{"formula": "Ta3NiS6", "sg": "P6322", "case": "Sn substituting for Ni, 1 in 4", "xc": "LDA", "DOS within ~0.4 eV of EF [states/eV per atom]": 0.501, "total spin moment ms of the cell [μ_B]": 0.003, "maximum local spin moment [μ_B]": 0.001}
{"formula": "monoclinic Al5In2P2As5", "sg": "Cm, monoclinic", "case": "Pb substitutional on In (Pb_{In}) (next to 4 As), 1 of 6 replaced", "xc": "HSE06", "calculated largest energy gap near the Fermi level [eV]": 1.137, "calculated energy gap between occupied and unoccupied states [eV]": 0.000}
{"formula": "hexagonal AlTa2TiC2", "sg": "P63/mmc, hexagonal", "case": "Sn substitutional on Al (Sn_{Al}), 1 of 8 replaced", "xc": "HISS", "DOS within ~0.4 eV of EF [states/eV per atom]": 0.231}
{"formula": "orthorhombic Mo3TaW5", "sg": "Imm2, orthorhombic", "xc": "r²SCAN", "atomic volume [Å^3/atom]": 16}
{"formula": "tetragonal CuRh3Mg4", "sg": "I4/mmm, tetragonal", "case": "(100) surface plane, film thickness 8.7 Å", "xc": "r²SCAN", "work function Φ [eV]": 4.1}
{"formula": "MgZn2O3", "sg": "C2221", "case": "Ca substituting for Mg, 1 in 8", "xc": "r²SCAN", "substitution energy E_sub [eV]": 0.0}
{"formula": "orthorhombic CoRu5W2", "sg": "Amm2, orthorhombic", "xc": "HSEsol", "DOS within ~0.4 eV of EF [states/eV per atom]": 0.617}
{"formula": "monoclinic ordered Sn0.3Ge0.6Si0.1", "sg": "Cm, monoclinic", "case": "Sb substitutional on Ge (Sb_{Ge}) (site 2 of 6), 1 of 18 replaced", "xc": "optPBE-vdW", "DOS within ~0.4 eV of EF [states/eV per atom]": 0.157}
{"formula": "monoclinic Ga3In5Te2Se4S2", "sg": "Pm, monoclinic", "xc": "HSE06+D3", "atomic volume [Å^3/atom]": 29}
{"formula": "triclinic Zn2HgSeTe2", "sg": "P1, triclinic", "case": "neutral interstitial Hg (Hg_{i}), simulation box of 24 atoms", "xc": "optB86b-vdW+U", "calculated energy gap between occupied and unoccupied states [eV]": 0.000}
{"formula": "tetragonal CrBaS2", "sg": "P4/nmm, tetragonal", "case": "(100) surface plane, film thickness 6.8 Å", "xc": "SevenNet-l3i5 (machine-learned potential)", "E_surf [J m-2]": 0.5}
{"formula": "La2TiIr3Si4", "sg": "P-4m2", "case": "neutral H interstitial, 30-atom cell", "xc": "HISS", "DOS within ~0.4 eV of EF [states/eV per atom]": 0.454}
{"formula": "orthorhombic Ga6In2AsP3Sb4", "sg": "Fmm2, orthorhombic", "xc": "PET-OMat-S (machine-learned potential)", "Hill-averaged shear modulus GH [GPa]": 30.80, "polycrystalline Young's modulus (Hill) [GPa]": 77.15, "largest normal-mode wavenumber at the simulation cell's Brillouin-zone center [1/cm]": 307.2, "energy of mixing ΔE_mix (reference states: InGa3P2Sb2 and InGa3As2Sb2, both in space group P-4m2) [meV per atom]": 0.558, "Hill-averaged Poisson ratio": 0.253, "empirically predicted hardness HV [GPa]": 4.650}
{"formula": "cubic CrRb3H6", "sg": "Fm-3m, cubic", "case": "(110) surface plane, film thickness 9.3 Å", "xc": "r²SCAN", "ionization energy [eV]": 3.8}
{"formula": "trigonal Pb6Se5Te", "sg": "P-3m1, trigonal", "xc": "PET-OMAD-S (machine-learned potential)", "remark": "without LO-TO splitting", "ω_max(Γ) [1/cm]": 145}
{"formula": "orthorhombic GaCu2CaGe", "sg": "Imm2, orthorhombic", "xc": "r²SCAN", "calculated VBM–CBM gap [eV]": 0.0}